We ran rev-vdW-DF2 on OH on CH<sub>2</sub>CHCH<sub>2</sub>-precovered Rh(111) (3.0 CH<sub>2</sub>CHCH<sub>2</sub>/nm²) (cell cross-section 1.01 nm^2) and found that its smallest bond length between O of the adsorbate and Rh of the surface is 2.12 angstrom and its oxygen–hydrogen bond length in the adsorbate is 0.98 angstrom.